Calculated properties

At the optB86b-vdW level, a neutral Pd-on-Ti antisite defect (Pd$_\text{Ti}$) in Ti$_2$MoPd (Fm$\bar{3}$m) (32-atom supercell, referenced to the pure elements) (remark: doubtful: it includes the strain energy of another functional's geometry) shows a defect formation energy of 1.19 eV.
At the GGA-PBEsol level, a neutral Ni vacancy (V$_\text{Ni}$) (site 2 of 2) in Sc$_5$PdNi$_4$ (P4/mmm) (40-atom supercell, referenced to the pure elements) shows a defect formation energy of 1.46 eV.